Within rVV10, a 2D form of SnSSe [C2/c] (3 ML) is found to have a computed lowest direct bandgap of 0.906 eV.